Computed values

With BLYP, we obtain for VTaCB (#187) an energy of formation of -0.36 eV per atom.